Computed values

TiNbCN [Cm], -1.5% biaxial strain in the (001) plane by PBEsol -> electronic DOS in a window of about ±0.4 eV centered on the Fermi energy 0.331 states/eV per atom, energy relative to the unstrained structure 8.866 meV atom⁻¹, average in-plane stress (tensile positive) -9.316 GPa